Band-to-band tunnelling model with HSE06 gap and PBE momentum matrix elements predicts that 10 µm of 4H-SiC, doped to 1e16 cm⁻³ (remark: an upper limit) has a log10 of the tunnelling current at breakdown of -20 A/cm². Quantum ESPRESSO (PBE) gives 20 um 3C-BP with 3E15/cm3 doping (remark: an upper limit) a log10 of the tunnelling current at breakdown of -20 A/cm².